Task: estimate the PBEsol+D3 result for InSiO (R-3m).
Answer: enthalpy of formation -0.75 eV/atom

Task: estimate the r2SCAN+rVV10 result for the Ti-Co-Cu compound Ti6CoCu (I4/mmm).
Answer: enthalpy of formation -0.09 eV/atom